First-principles data

Within r2SCAN, a (100)-oriented Fe7Si surface in Pm-3 is found to have a surface energy of 2.16 J/m².